Computed values

According to PBE, HfN4V3 in Pm-3m (remark: doubtful: it includes the strain energy of another functional's geometry) has a formation energy from the elements of -1.03 eV/atom.